## trigonal Si3N4(10-10)/Ge(110) heterostructure
r2SCAN+rVV10 with HSE06 band edges results
valence band offset (Si3N4 relative to Ge): -2.10 eV
conduction band offset (Si3N4 relative to Ge): 3.37 eV

## Fm-3m Ag(100) on Fm-3m RbF(100)
r2SCAN+rVV10 results
remark: this method failed a lab check: work of separation
work of separation: 0.334 J/m²

## LiC(112)/MoSe2(0001) interface, coincidence cell 2
r2SCAN+rVV10 results
work of separation: 0.252 J/m²
closest atomic contact across the interface: 3.09 angstrom
interface dipole: 0.0958 eV

## P-43m Cu3VS4(110) on P21/c TaON(100)
r2SCAN+rVV10 with HSE06 band edges results
valence band offset (Cu3VS4 relative to TaON): 1.98 eV
conduction band offset (Cu3VS4 relative to TaON): 0.909 eV

## LiZnP(110)/YScO3(100) heterostructure, coincidence cell 2
r2SCAN+rVV10 with HSE06 band edges results
valence band offset (LiZnP relative to YScO3): 3.12 eV
conduction band offset (LiZnP relative to YScO3): -1.33 eV

## Er2MgSi2 (space group P4/mbm)
r2SCAN results
volumetric mass density: 6.57 g/cm³
E_compound − E_competing phases: -51 meV per atom
Fermi-level density of states: 0.28 per eV per atom

## Co2FeGa(111)/Ge2As2Te5(0001) interface
r2SCAN+rVV10 results
closest atomic contact across the interface: 2.60 angstrom
interface dipole: 0.268 eV

## Zr3Al3C5(0001)/BaSiO3(001) interface
r2SCAN+rVV10 results
remark: this method failed a lab check: work of separation
work of separation: 1.03 J/m²

## Pa-3 PdAs2(100) on I41/amd HfSiO4(110)
r2SCAN+rVV10 with HSE06 band edges results
remark: this method failed a lab check: a barrier's change between two metals on one substrate
electron barrier height: 3.08 eV
hole barrier height: 4.21 eV

## YCu5(10-10)/TiO2(101) (I41/amd) interface
r2SCAN+rVV10 results
closest atomic contact across the interface: 2.01 angstrom
interface dipole: -1.55 eV

## HfSeS/MoTe2 heterobilayer
r2SCAN+rVV10 with HSE06 band edges results
conduction band offset (HfSeS relative to MoTe2): -0.936 eV

## Al5C3N(0001)/NiPS3(001) heterostructure
r2SCAN+rVV10 with HSE06 band edges results
valence band offset (Al5C3N relative to NiPS3): 1.50 eV
conduction band offset (Al5C3N relative to NiPS3): 0.803 eV